Computed values

TaN (10$\bar{1}$0) (P6$_3$/mmc), 5.0 Å thick
functional: PBEsol
DOS near E$_F$ (about ±0.2 eV): 0.530 states/eV per atom